{"formula": "intermediate of the gas-phase ligand exchange NbH3Cp2 + AlCl3 → NbH3CpCl + AlCpCl2", "case": "singlet, with both the old and the new bonds", "xc": "ωB97X-D3(BJ)", "Nb-C bond length (bond that breaks during the reaction) [Å]": 2.85, "bond order (Mayer) of the Nb–C bond broken on going from reactants to products": 0.46, "Al-Cl bond length (bond that breaks during the reaction) [Å]": 2.18, "bond order (Mayer) of the Al–Cl bond broken on going from reactants to products": 0.84, "r_Nb–Cl (bond formed during the reaction) [Å]": 2.57, "Mayer bond index of the Nb-Cl bond that the reaction creates": 0.51}